r2SCAN meta-GGA gives P63mc ZnO containing 1.2×10²¹ cm⁻³ of Re_Zn substitutional defects (2.78% of Zn sites) (neutral dopants repeated periodically, r2SCAN lattice constants of the undoped host, site symmetry 1, SOC neglected) (remark: not checked against measurements; another form is close in energy, and other methods may prefer it) a theoretical average energy of the second-lowest in-gap majority-spin Re d state, referenced to the valence band maximum of 1.15 eV, a theoretical bottom of the second-lowest majority-spin Re d level in the gap (above the valence band edge) of 0.81 eV, a theoretical top of the second-lowest majority-spin Re d level in the gap (above the valence band edge) of 1.28 eV, a fractional occupation of the second-lowest majority-channel Re d level in the gap of 100 % and a share on Re of the second-lowest majority-spin Re d level in the gap of 55 %.